First-principles data

## Ba₂LaBiO₆ [#12], ε = -4.5% along [010], all other strain components zero
HSE12 results
remark: without LO-TO splitting
highest phonon wavenumber at q = 0 (without LO–TO splitting): 728 cm⁻¹